| crystal | case | functional | remark | result |
|---|---|---|---|---|
| reaction Ru(tmm)(CO)* → Ru(tmm)* + CO* on Ru(0001) | tmm: trimethylenemethane | rev-vdW-DF2 | this method puts whole depositions too far uphill | reaction energy at infinite separation of the adsorbed species 0.23 eV |
| amorphous-phase SiO2 | reaction Si-O + CH3OH → Si-OCH3 + H-O of one molecule with one Si-O bond, attack at the Si of one SiO4 unit, 1.63 Å bond taken as typical, leaving O shared by 2 Si with a bridging angle of 126° | r2SCAN on r2SCAN+rVV10 geometries | the same calculation in r2SCAN+rVV10 missed its lab check on reaction energies; a learned potential made the glass | reaction energy ΔE referenced to the isolated molecule and the bare glass, negative if favorable 1.11 eV |
| H transfer to the surface (Si3H8* → SiH3SiH2SiH2* + H*) on the Si-terminated C54-TiSi2(111) slab with a preadsorbed Si adlayer of 8.8 atoms nm⁻² | simulation cell of 1.36 nm² in the surface plane | r2SCAN+rVV10//rev-vdW-DF2 | not checked against measurements | reaction energy at infinite separation of the adsorbed species -0.80 eV |
| loss of one H atom from adsorbed SiHCH3 to the Co/Si-terminated CoSi2(110) surface, leaving SiCH3* and H* | - | r2SCAN+rVV10//rev-vdW-DF2 | not checked against measurements | reaction energy at infinite separation of the adsorbed species -0.48 eV |
| clean (100)-oriented TiN surface | reaction Ru(tmm)(CO)3 → Ru(tmm)(CO)2* + CO* (Ru(tmm)(CO)3 = tricarbonyl(trimethylenemethane)ruthenium) at a full inhibitor layer of 1,2,4-triazole (bound by triazole → C2H2N3* + ½ H2; 5.6 per nm²), less one molecule per cell,, lateral cell area: 1.78 nm² | r2SCAN+rVV10 | not checked against measurements; its electronic state is in doubt | adsorbed-product state energy with respect to the isolated reactants -0.39 eV |
| the reaction BHI* → BI* + H* on Mo(110) | - | RPBE//rev-vdW-DF2 | not checked against measurements | reaction energy at infinite separation of the adsorbed species -0.06 eV |
| CH2CNHCH2* → CH2CNHCH* + H* on Co(0001) | - | optB88-vdW//rev-vdW-DF2 | not checked against measurements | reaction energy at infinite separation of the adsorbed species -0.07 eV |
| the reaction CH2CHCC* → CHCHCC* + H* on Al/Co-terminated CoAl(110) | - | optB88-vdW//rev-vdW-DF2 | not checked against measurements | reaction energy at infinite separation of the adsorbed species -0.41 eV |
| otherwise H-terminated Si(001)-(2×1) | reaction SnH3* → SnH* + H2(g) (elimination from an adsorbed fragment; the group's H leaves with one of its own H atoms) at the two atoms of one dimer (Si-SnH3 and Si-H), 2.36 nm² slab cell | ωB97M-V//r2SCAN+rVV10 with a CCSD(T) cluster correction | not checked against measurements; the surface rearranged as it relaxed | reaction energy including product desorption 0.63 eV; energy of reaction to the adsorbed products (desorption not included) 0.54 eV; ΔE_des of the gaseous product 0.08 eV |
| otherwise H-covered Si(111) | reaction Cl* + H* → HCl(g) (recombinative desorption) at two neighbouring top atoms (Ge-Cl and Ge-H), 1.15 nm² cell | r2SCAN+rVV10 | not checked against measurements; a state with two lone dangling bonds may have a lower, spin-polarized form | reaction energy including product desorption 2.48 eV; energy of reaction to the adsorbed products (desorption not included) 2.19 eV; ΔE_des of the gaseous product 0.29 eV |
| the reaction Ni(CH3C(O)CHC(CH2)O)(acac)* → Ni(acac)* + CH3C(O)CHC(CH2)O* on Ni(111) | acac: acetylacetonate | RPBE//rev-vdW-DF2 | this method puts whole depositions too far uphill | reaction energy at infinite separation of the adsorbed species -0.55 eV |
| NH2/NH-terminated amorphous Si3N4 (4.3 NH2/nm², 4.3 NH/nm²) | reaction BuCCH → C6H9* + H* (by C-H scission, opening one of the surface's Si-N bonds; BuCCH = 1-hexyne), lateral cell area: 1.16 nm² | ωB97M-V//r2SCAN+rVV10 | not checked against measurements; its edge-sharing tetrahedra may be unusually reactive; one patch of a glass that a learned potential made; the slab has a lower form | adsorbed-product state energy with respect to the isolated reactants -0.50 eV |